Ca2CuInO3S [P4/nmm, #129], in the unit cell of Sr2CuInO3S; M06-SX; calculated direct gap Eg,dir 1.615 eV; median energy of optical transitions 7.580 eV
LaYTi2O6 [P4/mmm, #123]; PBEsol+DMFT; maximum PM-phase persistent d-shell moment 0.178 Bohr magnetons; largest instantaneous d-electron local moment 1.310 Bohr magnetons; mass enhancement factor 1.284